{"formula": "solid Mg(C13H25N2)2 (C13H25N2 has SMILES CC(=CC(C)=NC(C)(C)C)[N-]C(C)(C)C)", "case": "crystal of discrete molecules packed in P21/c, 4 f.u. in the primitive cell", "xc": "rev-vdW-DF2", "mean Mg-N bond length [Å]": 2.101, "shortest intermolecular C-H contact [Å]": 2.66, "shortest intermolecular H-H contact [Å]": 2.13, "shortest intermolecular C-C contact [Å]": 3.44}